Computed values

| crystal | system | functional | remark | result |
|---|---|---|---|---|
| non-crystalline In–Ga–Zn oxide with [In]:[Ga]:[Zn] = 1:3:2 | O atom (bonded to 1 Ga and 3 Zn at 1.87 to 2.12 Å), non-defective cell, melt-quench realization 4 | LAK on r2SCAN geometries | such values missed their lab check; a learned potential made the glass | ¹⁷O quadrupolar coupling constant C_Q 1.69 MHz |
| gallium zinc oxide (amorphous, 1 Ga per 1 Zn) | O atom (bonded to 3 Ga at 1.81 to 1.93 Å), non-defective cell, melt-quench realization 1 | r2SCAN | such values missed their lab check; a learned potential made the glass | ¹⁷O quadrupolar coupling constant C_Q 5.28 MHz; EFG asymmetry parameter η 0.35 |
| a-InGaZnO4 at a low density of 5.53 g/cm³ | O atom (bonded to 2 In and 2 Ga; 3.17 Å from the defect) at an O vacancy (charge 0; the missing O was bonded to 2 In and 1 Zn; nearest metals In at 1.6 Å, In at 1.9 Å, Zn at 3.4 Å, Zn at 3.4 Å and Zn at 3.5 Å) | HSE06 on r2SCAN geometries | such values missed their lab check; a learned potential made the glass; the sign means little, as η is near 1 | ¹⁷O quadrupolar coupling constant C_Q -2.46 MHz |
| indium zinc oxide (amorphous, 2 In per 1 Zn) | O atom (bonded to 1 In and 3 Zn; 3.55 Å from the defect) at interstitial H (charge +1; as a hydroxyl; nearest metals Zn at 2.4 Å, In at 2.7 Å, In at 2.7 Å, Zn at 2.8 Å and In at 2.9 Å) | r2SCAN | such values missed their lab check; a learned potential made the glass; includes a lasting rearrangement of the glass | ¹⁷O quadrupolar coupling constant C_Q 1.99 MHz; EFG asymmetry parameter η 0.33 |
| amorphous Ga2O3 | O atom (bonded to 3 Ga; 2.24 Å from the defect) at an O vacancy holding one H (charge +1; as H on metal; the missing O was bonded to 4 Ga; nearest metals Ga at 1.8 Å, Ga at 2.1 Å, Ga at 2.2 Å, Ga at 2.3 Å and Ga at 3.4 Å) | r2SCAN | such values missed their lab check; a learned potential made the glass | ¹⁷O quadrupolar coupling constant C_Q 5.57 MHz; EFG asymmetry parameter η 0.70 |
| non-crystalline In–Ga–Zn oxide with [In]:[Ga]:[Zn] = 1:3:6 | O atom (bonded to 2 In, 1 Ga and 1 Zn at 1.87 to 2.19 Å), non-defective cell, melt-quench realization 3 | r2SCAN with semicore states | such values missed their lab check; a learned potential made the glass | ¹⁷O quadrupolar coupling constant C_Q -4.06 MHz |
| indium zinc oxide (amorphous, 1 In per 2 Zn) | O atom (bonded to 2 In and 2 Zn; 2.63 Å from the defect) at an O vacancy (charge 0; the missing O was bonded to 4 In; nearest metals In at 1.7 Å, In at 1.8 Å, In at 2.5 Å, Zn at 2.9 Å and In at 2.9 Å) | r2SCAN | such values missed their lab check; a learned potential made the glass; includes a lasting rearrangement of the glass | ¹⁷O quadrupolar coupling constant C_Q 1.47 MHz; EFG asymmetry parameter η 0.71 |
| non-crystalline In–Ga–Zn oxide with [In]:[Ga]:[Zn] = 3:1:2 | O atom (bonded to 2 In and 1 Ga; 3.07 Å from the defect) at interstitial H (charge -1; as a hydroxyl; nearest metals In at 2.6 Å, In at 2.7 Å, In at 3.0 Å, In at 3.0 Å and In at 3.1 Å) | HSE06 on r2SCAN geometries | such values missed their lab check; a learned potential made the glass; the structure isn't a minimum in HSE06; it may ionize in a larger cell; metals trap two of the electrons, and in HSE06 such forms are almost never as stable as charge +1; includes a lasting rearrangement of the glass | ¹⁷O quadrupolar coupling constant C_Q 6.13 MHz |
| non-crystalline In–Ga–Zn oxide with [In]:[Ga]:[Zn] = 1:2:1 | O atom (bonded to 2 In and 1 Ga; 3.71 Å from the defect) at an O vacancy (charge +2; the missing O was bonded to 1 In and 2 Ga; nearest metals In at 1.8 Å, Ga at 1.9 Å, Ga at 2.2 Å, Ga at 3.5 Å and Zn at 3.7 Å) | LAK on r2SCAN geometries | such values missed their lab check; a learned potential made the glass; includes a lasting rearrangement of the glass | ¹⁷O quadrupolar coupling constant C_Q 4.70 MHz |
| non-crystalline In–Ga–Zn oxide with [In]:[Ga]:[Zn] = 4:1:1 | O atom (bonded to 2 In, 1 Ga and 1 Zn; 2.52 Å from the defect) at an O vacancy holding one H (charge -1; as H on metal; the missing O was bonded to 2 In, 1 Ga and 1 Zn; nearest metals Zn at 1.8 Å, In at 1.8 Å, Zn at 2.5 Å, In at 2.7 Å and In at 3.5 Å) | LAK on r2SCAN geometries | such values missed their lab check; a learned potential made the glass; it may ionize in a larger cell; metals trap two of the electrons, and in HSE06 such forms are almost never as stable as charge +1; the sign means little, as η is near 1 | ¹⁷O quadrupolar coupling constant C_Q 2.69 MHz |
| gallium zinc oxide (amorphous, 1 Ga per 2 Zn) | O atom (bonded to 1 Ga and 3 Zn; 3.30 Å from the defect) at interstitial H (charge -1; as a hydroxyl; nearest metals Ga at 2.3 Å, Ga at 2.5 Å, Ga at 2.6 Å, Zn at 3.1 Å and Zn at 3.1 Å) | LAK on r2SCAN geometries | such values missed their lab check; a learned potential made the glass; metals trap two of the electrons, and in HSE06 such forms are almost never as stable as charge +1 | ¹⁷O quadrupolar coupling constant C_Q 2.93 MHz |
| non-crystalline In–Ga–Zn oxide with [In]:[Ga]:[Zn] = 4:2:3 | O atom (bonded to 2 In and 1 Zn; 2.97 Å from the defect) at interstitial H (charge +1; as a hydroxyl; nearest metals Ga at 2.4 Å, In at 2.7 Å, Ga at 2.8 Å, In at 2.8 Å and In at 2.8 Å) | LAK on r2SCAN geometries | such values missed their lab check; a learned potential made the glass | ¹⁷O quadrupolar coupling constant C_Q 5.68 MHz |
| indium gallium oxide (amorphous, 2 In per 1 Ga) | O atom (bonded to 2 In and 1 Ga; 3.44 Å from the defect) at an O vacancy (charge 0; the missing O was bonded to 1 In and 2 Ga; nearest metals In at 1.7 Å, Ga at 1.8 Å, Ga at 2.5 Å, Ga at 3.3 Å and In at 3.4 Å) | LAK on r2SCAN geometries | such values missed their lab check; a learned potential made the glass; includes a lasting rearrangement of the glass | ¹⁷O quadrupolar coupling constant C_Q 4.27 MHz |
| non-crystalline In–Ga–Zn oxide with [In]:[Ga]:[Zn] = 10:1:1 | O atom (bonded to 4 In; 3.74 Å from the defect) at interstitial H (charge +1; as a hydroxyl; nearest metals In at 2.6 Å, In at 2.6 Å, In at 3.0 Å, In at 3.1 Å and In at 3.2 Å) | r2SCAN | such values missed their lab check; a learned potential made the glass; includes a lasting rearrangement of the glass | ¹⁷O quadrupolar coupling constant C_Q 1.14 MHz; EFG asymmetry parameter η 0.72 |
| indium gallium oxide (amorphous, 1 In per 5 Ga) | O atom (bonded to 1 In and 2 Ga; 3.35 Å from the defect) at an O vacancy holding one H (charge +1; as H on metal; the missing O was bonded to 1 In and 2 Ga; nearest metals Ga at 1.8 Å, In at 2.2 Å, Ga at 2.3 Å, Ga at 3.4 Å and Ga at 3.7 Å) | HSE06 on r2SCAN geometries | such values missed their lab check; a learned potential made the glass | ¹⁷O quadrupolar coupling constant C_Q 5.77 MHz |
| non-crystalline In–Ga–Zn oxide with [In]:[Ga]:[Zn] = 1:4:1 | O atom (neighbours Ga at 1.82 Å (which has 4 O), Ga at 1.89 Å (4 O), Zn at 2.01 Å (5 O); 3.13 Å from the defect) at an O vacancy holding one H (charge +1; as H on metal; the missing O was bonded to 3 Ga; nearest metals Ga at 1.8 Å, Ga at 2.3 Å, Ga at 2.8 Å, Ga at 3.0 Å and Ga at 3.1 Å) | r2SCAN | such values missed their lab check; a learned potential made the glass; the sign means little, as η is near 1 | ¹⁷O quadrupolar coupling constant C_Q -4.87 MHz; EFG asymmetry parameter η 0.98 |
| non-crystalline In–Ga–Zn oxide with [In]:[Ga]:[Zn] = 5:1:6 | O atom (bonded to 4 Zn; 3.14 Å from the defect) at an O vacancy holding two H (charge +2; as one H on metal and a hydroxyl; the missing O was bonded to 2 In and 1 Ga; nearest metals Ga at 1.7 Å, In at 2.1 Å, Zn at 3.2 Å, In at 3.3 Å and Zn at 3.4 Å) | LAK on r2SCAN geometries | such values missed their lab check; a learned potential made the glass; the sign means little, as η is near 1 | ¹⁷O quadrupolar coupling constant C_Q 2.38 MHz |
| gallium zinc oxide (amorphous, 2 Ga per 1 Zn) | O atom (bonded to 2 Ga and 1 Zn at 1.79 to 1.96 Å), non-defective cell, melt-quench realization 1 | r2SCAN | such values missed their lab check; a learned potential made the glass | ¹⁷O quadrupolar coupling constant C_Q 5.86 MHz; EFG asymmetry parameter η 0.56 |
| indium gallium oxide (amorphous, 1 In per 1 Ga) | O atom (bonded to 2 In and 2 Ga at 2.00 to 2.21 Å), non-defective cell, melt-quench realization 2 | HSE06 on r2SCAN geometries | such values missed their lab check; a learned potential made the glass; the sign means little, as η is near 1 | ¹⁷O quadrupolar coupling constant C_Q 2.52 MHz |
| amorphous In-Ga-Zn oxide (In:Ga:Zn = 2:2:1) | O atom (bonded to 2 In and 1 Ga; to 3 In and 1 Ga without the defect; 3.72 Å from the defect) at interstitial H (charge +1; as a hydroxyl; nearest metals In at 2.3 Å, Ga at 2.6 Å, In at 2.6 Å, In at 2.7 Å and Ga at 2.9 Å) | HSE06 on r2SCAN geometries | such values missed their lab check; a learned potential made the glass | ¹⁷O quadrupolar coupling constant C_Q 5.39 MHz |
| amorphous In-Zn oxide (In:Zn = 1:3) | O atom (bonded to 4 Zn; 3.52 Å from the defect) at interstitial H (charge -1; as a hydroxyl; nearest metals Zn at 2.4 Å, Zn at 2.4 Å, In at 2.5 Å, In at 2.6 Å and Zn at 3.4 Å) | LAK on r2SCAN geometries | such values missed their lab check; a learned potential made the glass; it may ionize in a larger cell; metals trap two of the electrons, and in HSE06 such forms are almost never as stable as charge +1 | ¹⁷O quadrupolar coupling constant C_Q 2.39 MHz |
| non-crystalline In–Ga–Zn oxide with [In]:[Ga]:[Zn] = 1:1:4 | O atom (bonded to 1 In and 3 Zn; to 3 Zn without the defect; 3.99 Å from the defect) at an O vacancy (charge +2; the missing O was bonded to 1 In, 1 Ga and 2 Zn; nearest metals Ga at 2.0 Å, Zn at 2.1 Å, Zn at 2.6 Å, In at 2.7 Å and Zn at 3.2 Å) | LAK on r2SCAN geometries | such values missed their lab check; a learned potential made the glass; includes a lasting rearrangement of the glass; the sign means little, as η is near 1 | ¹⁷O quadrupolar coupling constant C_Q 1.88 MHz |
| In2O3 in the amorphous phase | O atom (bonded to 3 In; 2.82 Å from the defect) at an O vacancy holding one H (charge +1; as H on metal; the missing O was bonded to 3 In; nearest metals In at 2.3 Å, In at 2.7 Å, In at 2.8 Å, In at 2.8 Å and In at 3.6 Å) | LAK on r2SCAN geometries | such values missed their lab check; a learned potential made the glass | ¹⁷O quadrupolar coupling constant C_Q 4.75 MHz |
| non-crystalline In–Ga–Zn oxide with [In]:[Ga]:[Zn] = 3:1:1 | O atom (bonded to 2 In and 1 Ga at 1.78 to 2.12 Å), non-defective cell, melt-quench realization 4 | r2SCAN with semicore states | such values missed their lab check; a learned potential made the glass | ¹⁷O quadrupolar coupling constant C_Q 5.41 MHz |
| non-crystalline In–Ga–Zn oxide with [In]:[Ga]:[Zn] = 2:1:1 | O atom (bonded to 2 In, 1 Ga and 1 Zn; to 2 In and 1 Ga without the defect; 2.13 Å from the defect) at an O vacancy (charge 0; the missing O was bonded to 3 In and 1 Ga; nearest metals In at 1.5 Å, In at 1.9 Å, Ga at 2.4 Å, In at 2.8 Å and Zn at 3.2 Å) | HSE06 on r2SCAN geometries | such values missed their lab check; a learned potential made the glass; includes a lasting rearrangement of the glass | ¹⁷O quadrupolar coupling constant C_Q 4.37 MHz |
| non-crystalline In–Ga–Zn oxide with [In]:[Ga]:[Zn] = 2:1:2 | O atom (bonded to 3 In and 1 Ga; 2.70 Å from the defect) at an O vacancy (charge +2; the missing O was bonded to 3 In and 1 Zn; nearest metals In at 2.1 Å, Zn at 2.1 Å, In at 2.3 Å, In at 2.7 Å and In at 3.3 Å) | HSE06 on r2SCAN geometries | such values missed their lab check; a learned potential made the glass | ¹⁷O quadrupolar coupling constant C_Q 2.62 MHz |
| indium gallium oxide (amorphous, 1 In per 2 Ga) | O atom (bonded to 3 Ga at 1.88 to 1.89 Å), non-defective cell, melt-quench realization 1 | LAK on r2SCAN geometries | such values missed their lab check; a learned potential made the glass | ¹⁷O quadrupolar coupling constant C_Q 6.03 MHz |
| amorphous In-Ga oxide (In:Ga = 3:1) | O atom (bonded to 2 In and 1 Ga; 3.54 Å from the defect) at an O vacancy (charge +2; the missing O was bonded to 3 In; nearest metals In at 2.3 Å, In at 2.5 Å, In at 2.6 Å, In at 2.6 Å and Ga at 3.5 Å) | r2SCAN | such values missed their lab check; a learned potential made the glass | ¹⁷O quadrupolar coupling constant C_Q -2.72 MHz; EFG asymmetry parameter η 0.85 |
| non-crystalline In–Ga–Zn oxide with [In]:[Ga]:[Zn] = 5:1:3 | O atom (bonded to 1 In, 2 Ga and 1 Zn at 1.90 to 2.27 Å), non-defective cell, melt-quench realization 2 | HSE06 on r2SCAN geometries | such values missed their lab check; a learned potential made the glass | ¹⁷O quadrupolar coupling constant C_Q 3.15 MHz |
| non-crystalline In–Ga–Zn oxide with [In]:[Ga]:[Zn] = 1:1:2 | O atom (bonded to 1 In, 1 Ga and 2 Zn; 2.92 Å from the defect) at an O vacancy (charge +2; the missing O was bonded to 1 Ga and 2 Zn; nearest metals Zn at 2.4 Å, Zn at 2.5 Å, Ga at 3.0 Å, Zn at 3.6 Å and Zn at 3.6 Å) | LAK on r2SCAN geometries | such values missed their lab check; a learned potential made the glass | ¹⁷O quadrupolar coupling constant C_Q -2.84 MHz |